formula  space group  system  theory  remark  result
ferroelectric LiTaO3  -  Zn incorporated on the Li sublattice  HSE06  a further charge may be stable; this method missed its lab check  maximum stable charge state 1 e; lowest stable charge state 0.00 e
ordered Sc0.125Al0.875N  Cm  C at an interstitial site, ordered phase of the alloy  r2SCAN with HSE06 band edges  a lower state may be missing  maximum stable charge state 4 e; lowest stable charge state -2 e
cubic In2O3  -  Zr incorporated on the In sublattice, Wyckoff position 24d, coordinated by 6 O at an average distance of 2.19 Å  r2SCAN with HSE06 band edges  a further charge may be stable; this method missed its lab check  maximum stable charge state 1 e; lowest stable charge state 0.00 e
α-Si3N4  -  P at an interstitial site  r2SCAN with HSE06 band edges  a lower state may be missing; a further charge may be stable  maximum stable charge state 3 e; lowest stable charge state -3 e
ordered Ge0.25Si0.75  P-4m2  H incorporated on the Ge sublattice, ordered phase of the alloy  DD-RSH-CAM  a further charge may be stable; this method missed its lab check  maximum stable charge state 0.00 e; lowest stable charge state -1 e
α-GeTe  -  Br incorporated on the Te sublattice  HSE06  this method missed its lab check  maximum stable charge state 1 e; lowest stable charge state 0.00 e
HfSiO4  I4_1/amd  La incorporated on the Hf sublattice  HSE06  a further charge may be stable; not checked against measurements  maximum stable charge state 0.00 e; lowest stable charge state -1 e
rhombohedral Bi2Te3  R-3m  Al at an interstitial site  DD-RSH-CAM  a lower state may be missing; this method missed its lab check  maximum stable charge state 3 e; lowest stable charge state 0.00 e
ZnO  -  N incorporated on the O sublattice  HSE06  not checked against measurements  maximum stable charge state 1 e; lowest stable charge state -1 e
AlAs  -  Ca incorporated on the Al sublattice  HSE06  not checked against measurements  maximum stable charge state 1 e; lowest stable charge state -1 e
2H-WSe2  P63/mmc  Rh on W's site  r2SCAN+rVV10 with HSE06 band edges  -  maximum stable charge state 1 e
GaP  -  Sb incorporated on the Ga sublattice  r2SCAN with HSE06 band edges  -  maximum stable charge state 2 e; lowest stable charge state -1 e
ordered In0.75Al0.25As  P-43m  Mo at an interstitial site, ordered phase of the alloy  DD-RSH-CAM  a lower state may be missing; a charge may not be stable; a further charge may be stable; this method missed its lab check  maximum stable charge state 3 e
HfZrO4  Cmmm  N on O's site, on the 4g site with 1 Hf + 2 Zr neighbours at a mean 2.10 Å  DD-RSH-CAM  a further charge may be stable; this method missed its lab check  maximum stable charge state 5 e; lowest stable charge state -1 e
3C-SiC  F-43m  interstitial Ar  DD-RSH-CAM  the carriers may be the host's own; a lower state may be missing; this method missed its lab check  maximum stable charge state 2 e; lowest stable charge state 0.00 e
monoclinic HfO2  P21/c  interstitial B  r2SCAN with HSE06 band edges  a lower state may be missing; a further charge may be stable  maximum stable charge state 3 e; lowest stable charge state -1 e
ZrO2  P42/nmc  P on Zr's site  r2SCAN with HSE06 band edges  this method missed its lab check  maximum stable charge state 1 e; lowest stable charge state -1 e
zincblende BP  -  W incorporated on the B sublattice  r2SCAN with HSE06 band edges  -  maximum stable charge state 1 e; lowest stable charge state -1 e
substitutional defect H_S in an unsupported GaS sheet one monolayer thick  -  -  HSE06  -  highest stable charge state 1 e; most negative stable charge state -1 e
macedonite (PbTiO3)  -  Cr incorporated on the Pb sublattice  HSE06  a further charge may be stable; this method missed its lab check  maximum stable charge state 3 e; lowest stable charge state 0.00 e
anosovite-type Ta3N5  -  La incorporated on the Ta sublattice, site 8f (6 × N, mean bond length 2.09 Å)  r2SCAN with HSE06 band edges  -  maximum stable charge state 4 e; lowest stable charge state -2 e
B20 RuSi  -  F incorporated on the Si sublattice  DD-RSH-CAM  this method missed its lab check  maximum stable charge state 1 e; lowest stable charge state -1 e
h-BN  -  Er incorporated on the B sublattice  HSE06  -  maximum stable charge state 1 e; lowest stable charge state -1 e
beta-MoSi2  P6222  interstitial Co  HSE06  a lower state may be missing; this method missed its lab check  maximum stable charge state 0.00 e; lowest stable charge state -1 e